Simulation summary

crystal & space group & system & method & remark & ¹⁴N isotropic hyperfine coupling constant [MHz] & ¹⁴N anisotropic hyperfine constant b (A∥ = a + 2b) [MHz] \\
\hline
wurtzite AlN & P63mc & Mg on Al's site next to interstitial H, charge +1, spin 1/2, about Cs symmetry, nucleus: N with 3 Al at 1.91 Å and 1 Mg at 2.23 Å, with the most spin & r2SCAN on HSE06 geometries & in a test radical the isotropic part was over 25% off the all-electron value & 26.5 & 23.6 \\